Within PBEsol, a (100) film of Mg4CuZn (about 13 Å thick, with In for the outermost Mg) is found to have a DOS near E_F (about ±0.2 eV) of 0.394 states/eV per atom.
Within rev-vdW-DF2, the (110) surface plane of tetragonal intermetallic Nb2MoZn (space group P4/mmm) (slab thickness = 6.9 Å) is found to have a DOS near E_F (about ±0.2 eV) of 1.008 states/eV per atom.
The (100) surface plane of tetragonal manganese germanide (MnGe2) (space group I4/mcm) (slab thickness = 11.7 Å) was studied in r2SCAN, where its DOS near E_F (about ±0.2 eV) equals 0.466 states/eV per atom, its spin polarization near the Fermi level equals -18.49 % and its max. atomic spin moment m_s equals 3.649 Bohr magnetons.
Within PBEsol, the (010) surface plane of monoclinic titanium telluride (Ti2Te3) (space group C2/m) (slab thickness = 7.5 Å) is found to have a DOS near E_F (about ±0.2 eV) of 0.875 states/eV per atom.